Computed values

[r²SCAN+rVV10] adsorption structure of HfBr4 on dehydrated a-SiO2 bearing 1.4 free OH nm⁻² and strained, surface-exposed silicon atoms, coverage 0.69 per nm², reacted: split into HfBr3 (on O and Si) and Br (on Si), 1 Br-Hf bond opened (remark: this method missed its lab check; one small patch, and a learned potential made the glass; the surface is metastable, as it has a lower form; other products may be lower): adsorption energy of the reacted state relative to the gas-phase molecule (negative if exothermic) = -3.59 eV